When the etch step (*Si)2SiCl2 + Cl(g) → (*Si)SiCl3 + *Si• (Cl• breaking the Si-Si back bond; once the site has reacted with 1 Cl2) on Si0.5Ge0.5(100)-(2×1), with one Cl on each dimer atom (at a site where one Si atom starts bonded to Cl at 2.04, Cl at 2.06, Si at 2.33, Si at 2.34 Å, 1.22 nm² cell) is calculated with r2SCAN+rVV10 (remark: includes the strain of a crowded layer; one random arrangement of the alloy; the path was followed in a higher electronic state), the new Si–Cl bond length in the product is 2.05 Å.